First-principles data

PBEsol on r²SCAN geometries run on orthorhombic TiSi2 [Fddd, no. 70], point defect Sn_Ti (remark: not checked against measurements) finished: heat of solution of tin (references: bulk Sn and bulk Ti) = 4.62 eV
LC-ωPBE-D3(BJ)/SMD//B3LYP-D4 run on the aqueous cleavage of the Si-Si bond of Si(GeH3)(SiH3)(OH)-SiH3 (a cluster model of SiGe) by HF2⁻, 3 further explicit waters, etchant at 1 mol/L, associative path (remark: this method missed its lab check; no saddle was found, so a constrained structure stands in for it) finished: G(TS2) − G(separated reactants) for the Si–Si bond-breaking step at 25 °C = 93.2 kJ mol⁻¹
RPBE + defect scattering theory run on Al5Mo [R-3c], Al on Mo's site (remark: not checked against measurements) finished: Δρ_0,avg/c in the dilute limit = 68.7 μΩ cm per at.%
ωB97M-V//ωB97X-D3(BJ) run on the gas-phase dissociative ionization e⁻ + WCl4(OH) → WCl4⁺ + OH + 2 e⁻ (remark: not checked against measurements) finished: 0 K thermochemical threshold energy = 11.71 eV